DFT results

Within PET-MAD-S 1.6 (machine-learned potential), InGa2Al2N5 (space group #8) is found to have a volume of 11.7 A^3/atom.
Within Stillinger-Weber (force field), CdHg3Zn2S6 (space group #156) is found to have a lowest ω_opt(Γ) (< 0 if imaginary) of 30.28 cm^-1.
V2Ni5Pd (space group #139) was studied in DFT (PBEsol), where its magnetic moment per atom equals 0.27 μB per atom.
Within evGW0@r²SCAN, SrBi2O4 (space group #166) (+4.5% [11-20] uniaxial strain) is found to have a theoretical VBM–CBM gap of 3.12 eV.
TaW3Si8 (space group Pmmm) was studied in DFT (PBEsol), where its lowest ω_opt(Γ) (< 0 if imaginary) equals 140.5 cm^-1, its electron-phonon coupling parameter equals 0.209 and its electron mean free path λ (300 K) equals 12.18 nm.
Within DFT-LDA, ordered Zr0.5Ti0.5Si2 (space group #38) (remark: doubtful: it includes the strain energy of another functional's geometry) is found to have a ΔE_f of -0.70 eV/atom.
NaGaTe2 (space group I-42d) was studied in r2SCAN meta-GGA, where its volume equals 33.9 A^3/atom.
Within r2SCAN meta-GGA, HfPd2Au (space group I4/mmm) is found to have a ΔE_f of -0.77 eV/atom.
CdHg2ZnTe4 (space group #115) ((110) biaxial strain, ε = -1%) was studied in PBEsol+D3, where its E(ε) − E(0) equals 0.940 meV per atom and its avg. in-plane stress (+ = tension) equals -0.456 GPa.
VH4O2BrCl (space group Cm) was studied in HSE06 hybrid DFT (remark: not the ground state), where its directionally averaged hole effective mass (harmonic mean) equals 3.078 mₑ, its maximum zone-centre phonon frequency ω_max of the modelled cell equals 3717 cm^-1 and its maximum site-projected spin moment equals 2.433 Bohr magnetons.
Within PET-OMAD-S (machine-learned potential), Ti3MoSi2Ge2 (space group #25) is found to have a bulk modulus B of 143 GPa.
Within DFT (PBEsol), ferroelectric LiNbO3 (space group #161) (-1.2% [0001] uniaxial strain) is found to have an E(ε) − E(0) of 0.938 meV per atom and a uniaxial tensile stress (negative in compression) of -2.371 GPa.
Hg4Br3Cl3I2 (space group #42) was studied in HSE06+D3(BJ) (remark: doubtful), where its directionally averaged hole effective mass (harmonic mean) equals 0.835 mₑ.
Within r2SCAN meta-GGA, YHfAl6 (space group #187) is found to have a ΔE_f of -0.39 eV/atom.
Within HSE06 hybrid DFT, RbHS (space group P21/m) (on the lattice of KHS) is found to have a theoretical min. direct gap of 4.578 eV.
Within r2SCAN meta-GGA, Rb2PdTeSe (space group Imm2) (remark: without LO-TO splitting) is found to have a highest optical phonon frequency at Γ of 211 cm^-1.